Computed values

formula, case, method, remark, standard Gibbs free energy change at 25 °C [kJ mol⁻¹]
"aqueous conversion of [Ce(C2O4)3(H2O)2]³⁻ (distorted dodecahedral, doublet, ligand bound by 6 carboxyl O) to [Ce(C2O4)3(H2O)3]³⁻ (capped square antiprismatic, doublet, ligand bound by 6 carboxyl O)", "balanced by liquid water; ligand, in any protonation state: oxalate", PBE0-D3(BJ)/SMD//B3LYP-D4 with no outer waters, not checked against measurements, 20.9
"aqueous conversion of [MoO(C6H4O2)(C6H5O2)2] (distorted octahedral, singlet, ligand bound by 4 phenolic O and 1 phenolic OH, protonated at coordinated phenolic O and phenolic O) to [MoO2(C6H5O2)2(C6H6O2)] (octahedral, singlet, ligand bound by 2 phenolic O and 2 phenolic OH, protonated at coordinated phenolic O ×2 and phenolic O ×2)", "balanced by liquid water; ligand, in any protonation state: catecholate", PBE0-D3(BJ)/SMD//B3LYP-D4 with no outer waters, not checked against measurements, 32.2
"the aqueous conversion of [Ge(C4H4O6)(H2O)] (distorted trigonal pyramidal, singlet, ligand bound by 1 alcohol O and 1 carboxyl O, protonated at alcohol O and carboxyl O) to [Ge(C4H5O6)(OH)(H2O)] (seesaw, singlet, ligand bound by 1 alcohol OH and 1 carboxyl O, protonated at alcohol O, carboxyl O and coordinated alcohol O)", "balanced by liquid water; ligand, in any protonation state: L-tartrate", r2SCAN-D4/SMD//B3LYP-D4 with no outer waters, not checked against measurements, 23.1
"aqueous conversion of [TiF(OH)3(H2O)2]⁻ (distorted octahedral, doublet) to [TiF(OH)3(H2O)]⁻ (trigonal bipyramidal, doublet)", mass-balanced with liquid-phase water, ωB97M-V/SMD//B3LYP-D4 with no outer waters, not checked against measurements, 0.7
"aqueous conversion of [Cu(C6H12NO4)(H2O)2]⁺ (distorted octahedral, doublet, ligand bound by 2 alcohol OH, 1 amine N and 1 carboxyl O, protonated at coordinated alcohol O ×2) to [Cu(C6H12NO4)(H2O)3]⁺ (octahedral, doublet, ligand bound by 1 alcohol OH, 1 amine N and 1 carboxyl O, protonated at alcohol O and coordinated alcohol O)", "balanced by liquid water; ligand, in any protonation state: bicinate", PBE0-D3(BJ)/SMD//B3LYP-D4 with no outer waters, not checked against measurements, 17.2
"aqueous conversion of [Ce(C4H2O4)(H2O)8]⁺ (capped square antiprismatic, doublet, ligand bound by 1 carboxyl O) to [Ce(C4H2O4)(H2O)7]⁺ (dodecahedral, doublet, ligand bound by 1 carboxyl O)", "balanced by liquid water; ligand, in any protonation state: maleate", LC-ωPBE-D3(BJ)/SMD//B3LYP-D4 with no outer waters, not checked against measurements, -12.2
"the aqueous conversion of [Hg(C2H7NO)2]²⁺ (seesaw, singlet, ligand bound by 2 alcohol OH and 2 amine N, protonated at coordinated alcohol O ×2) to [Hg(C2H7NO)2(H2O)2]²⁺ (seesaw, singlet, ligand bound by 2 amine N, protonated at alcohol O ×2)", "balanced by liquid water; ligand, in any protonation state: ethanolamine", ωB97M-V/SMD//B3LYP-D4 with 12 explicit outer waters and a learned potential's vibrations, not checked against measurements; unsure by about 10 kJ/mol, 10.0
"aqueous conversion of [Mg(C6H5O2)(H2O)4]⁺ (octahedral, singlet, ligand bound by 1 phenolic O and 1 phenolic OH, protonated at coordinated phenolic O) to [Mg(C6H5O2)(H2O)5]⁺ (octahedral, singlet, ligand bound by 1 phenolic O, protonated at phenolic O)", "balanced by liquid water; ligand, in any protonation state: catecholate", PBE0-D3(BJ)/SMD//B3LYP-D4 with no outer waters, not checked against measurements, 8.5
"aqueous conversion of [Mn(C2H8N2)(OH)(H2O)2]⁺ (distorted trigonal bipyramidal, sextet, ligand bound by 2 amine N) to [Mn(C2H8N2)(OH)(H2O)4]⁺ (octahedral, sextet, ligand bound by 1 amine N)", "balanced by liquid water; ligand, in any protonation state: ethylenediamine", r2SCAN-D4/SMD//B3LYP-D4 with no outer waters, not checked against measurements, 19.1
"aqueous conversion of [VO(C3H3O4)(C3H4O4)(OH)]⁺ (distorted octahedral, singlet, ligand bound by 4 carboxyl O, protonated at carboxyl O ×3) to [VO(C3H3O4)(C3H4O4)(OH)(H2O)2]⁺ (octahedral, singlet, ligand bound by 2 carboxyl O, protonated at carboxyl O ×3)", "balanced by liquid water; ligand, in any protonation state: malonate", ωB97M-V/SMD//B3LYP-D4 with no outer waters, not checked against measurements, 11.5
"aqueous conversion of [Ge(C6H5O)(OH)3(H2O)] (trigonal bipyramidal, singlet, ligand bound by 1 phenolic O) to [Ge(C6H5O)(OH)3] (tetrahedral, singlet, ligand bound by 1 phenolic O)", "balanced by liquid water; ligand, in any protonation state: phenolate", r2SCAN-D4/SMD//B3LYP-D4 with no outer waters, not checked against measurements, -13.9
"aqueous conversion of [Hf(H2PO4)2(H2O)6]²⁺ (dodecahedral, singlet, ligand bound by 2 phosphoryl O, protonated at phosphoryl O ×4) to [Hf(H2PO4)2(H2O)5]²⁺ (square antiprismatic, singlet, ligand bound by 3 phosphoryl O, protonated at phosphoryl O ×4)", "balanced by liquid water; ligand, in any protonation state: phosphate", LC-ωPBE-D3(BJ)/SMD//B3LYP-D4 with no outer waters, not checked against measurements, 0.3
"aqueous conversion of [MoO2(C3H2O4)(C3H3O4)(OH)]²⁻ (distorted octahedral, singlet, ligand bound by 3 carboxyl O, protonated at carboxyl O) to [MoO2(C3H2O4)2]²⁻ (octahedral, singlet, ligand bound by 4 carboxyl O)", "balanced by liquid water; ligand, in any protonation state: malonate", PBE0-D3(BJ)/SMD//B3LYP-D4 with no outer waters, not checked against measurements, -4.1
"aqueous conversion of [Ca(C2O4)(OH)(H2O)6]⁻ (distorted dodecahedral, singlet, ligand bound by 1 carboxyl O) to [Ca(C2O4)(OH)(H2O)4]⁻ (capped trigonal prismatic, singlet, ligand bound by 2 carboxyl O)", "balanced by liquid water; ligand, in any protonation state: oxalate", ωB97M-V/SMD//B3LYP-D4 with no outer waters, not checked against measurements, -23.4
"the aqueous conversion of [Bi(C5H7O2)(OH)(H2O)2]⁺ (roughly square pyramidal, singlet, ligand bound by 2 carbonyl O) to [Bi(C5H7O2)(OH)(H2O)3]⁺ (pentagonal pyramidal, singlet, ligand bound by 2 carbonyl O)", "balanced by liquid water; ligand, in any protonation state: acetylacetonate", ωB97M-V/SMD//B3LYP-D4 with no outer waters, not checked against measurements, 1.8
"aqueous conversion of [Ba(C4H4O6)(H2O)6] (distorted tricapped trigonal prismatic, singlet, ligand bound by 2 alcohol OH and 1 carboxyl O, protonated at coordinated alcohol O ×2) to [Ba(C4H4O6)(H2O)5] (dodecahedral, singlet, ligand bound by 2 alcohol OH and 1 carboxyl O, protonated at coordinated alcohol O ×2)", "balanced by liquid water; ligand, in any protonation state: L-tartrate", r2SCAN-D4/SMD//B3LYP-D4 with no outer waters, not checked against measurements, -0.4